Ag$_3$PdCl$_7$ (Cm)
functional: r²SCAN+rVV10
V/N: 24.1 Å3/atom

Y$_3$SbS$_2$ (P$\bar{3}$m1)
functional: r2SCAN
resistivity × MFP, worst axis: 34.8 ×10⁻¹⁶ Ω m²

In$_8$GaSn$_2$ (Immm)
functional: r2SCAN
interband ε$_2$ at 3 eV: 6.4
interband ε$_2$ at 5 eV: 1.3

NaBrO₃ (P2₁3)
functional: HSE06
theoretical minimum direct band gap: 6.35 eV
theoretical SOC-corrected band gap: 6.29 eV
experimental value: optical gap = 4.85 eV (single crystal, fundamental absorption, indirect transitions, optical absorption)

CaIrPdSi$_2$ (I$\bar{4}$m2)
functional: r2SCAN
perceptual lightness L*: 77
CIELAB red-green coordinate a*: 5
color parameter b*: 8
C*$_{ab}$: 9

Nb$_4$CoGe (P4/mcc)
functional: r2SCAN
V/N: 16.3 Å3/atom

Ba5Ag (C2/m)
functional: r2SCAN
elastic modulus c$_{44}$: 5.4 GPa
elastic modulus c$_{55}$: 7.0 GPa
elastic modulus c$_{66}$: 5.2 GPa
elastic modulus c$_{15}$: 0.6 GPa
elastic modulus c$_{25}$: -2.3 GPa
elastic modulus c$_{35}$: -0.2 GPa

K2Pb2S3 (I213)
functional: r²SCAN+rVV10
avg. Bader charge (K): 0.79 e
avg. Bader charge (Pb): 0.92 e
avg. Bader charge (S): -1.14 e

V$_3$WTe$_7$Se (R3m)
functional: r²SCAN+rVV10
V 3d partial density of states at the Fermi level per eV per V atom: 0.24
W 5d partial density of states at the Fermi level per eV per W atom: 0.19
Te 5s partial density of states at the Fermi level per eV per Te atom: 0.002
Te 5p partial density of states at the Fermi level per eV per Te atom: 0.033
Se 4p partial density of states at the Fermi level per eV per Se atom: 0.095

LaFe$_2$Si (R$\bar{3}$m)
functional: r2SCAN
theoretical band-gap energy: 0.00 eV

C10H4AgN2S8 (Pnnm)
functional: r²SCAN+rVV10
λ at the reflectance dip: 740 nm
dip reflectance: 8 %

TlGdCu2F8 (I422)
functional: r2SCAN
conduction-band density-of-states effective mass: 5.9 m₀
effective DOS N$_c$ (T = 300 K): 3.6e+20 cm^-3
ΔE to next CB (same spin): 0.03 eV
spin splitting between the conduction band edges: 3.07 eV
hole eff. mass: 8.5 m₀
hole density-of-states effective mass: 18 m₀

Ba$_2$ZnGa$_4$Si$_3$ (P$\bar{4}$m2)
functional: r2SCAN
Ba 5d partial density of states at the Fermi level per eV per Ba atom: 0.22
Zn 3d partial density of states at the Fermi level per eV per Zn atom: 0.008
Ga 4s partial density of states at the Fermi level per eV per Ga atom: 0.078
Ga 4p partial density of states at the Fermi level per eV per Ga atom: 0.23
Si 3p partial density of states at the Fermi level per eV per Si atom: 0.15

BaNi2Sb2 (P21/m)
functional: r2SCAN
5p-projected electron count per Sb site in the occupied bands: 3.9
Sb 5p-band center vs. E$_F$ (occupied states): -3.22 eV

Rb2Y2UTe6 (C2/m)
functional: r²SCAN+rVV10 shifted to the HSE06 gap
long-wavelength limit of the optical refractive index n$_∞$: 2.38
electronic dielectric constant: 5.68
optical constant n at 589 nm: 2.62
long-wavelength birefringence: 0.228
birefringence value (Δn) at λ = 589 nm: 0.392
photon energy at which the direct absorption coefficient reaches 1 μm⁻¹: 2.50 eV

YHfAg$_4$ (P4/mmm)
functional: r2SCAN
bulk modulus B$_0$: 104 GPa

Li5NCl2 (R-3m)
functional: GW (G0W0 from r²SCAN)
theoretical band-gap energy: 4.01 eV

full-Heusler Mn$_2$TiAl
functional: r2SCAN
net magnetization: 0.82 Bohr magnetons per atom

ScPd3Zn2 (Cmmm)
functional: r2SCAN
elastic modulus c$_{11}$: 187 GPa
elastic modulus c$_{12}$: 122 GPa
elastic modulus c$_{13}$: 118 GPa
elastic modulus c$_{22}$: 196 GPa
elastic modulus c$_{23}$: 123 GPa
elastic modulus c$_{33}$: 188 GPa

FeMoN$_2$ (P6$_3$/mmc)
functional: r2SCAN
theoretical band-gap energy: 0.00 eV

LaMgAl$_{11}$O$_{19}$ (P6$_3$mc)
functional: r²SCAN with spin–orbit coupling
spin-splitting energy ΔE (VB): 0.00 meV
conduction-band spin splitting Δ$_c$: 0.00 meV

BaSrMgTaO$_6$ (F$\bar{4}$3m)
functional: r2SCAN
rigidity modulus: 71.8 GPa
elastic modulus (E): 182 GPa
transverse contraction ratio: 0.27
mass density: 6.56 g/cm³
bulk modulus −V(∂P/∂V): 132 GPa
universal anisotropic index: 0.01

Ta$_2$RhB$_2$ (P4/mbm)
functional: r2SCAN
avg. Bader vol. (Ta): 12.2 Å^3
avg. Bader vol. (Rh): 15.6 Å^3
avg. Bader vol. (B): 9.5 Å^3

LaTiP₂ (No. 166)
functional: r2SCAN
perceptual lightness L*: 71
CIELAB red-green coordinate a*: 0.00
color parameter b*: -2
C*$_{ab}$: 2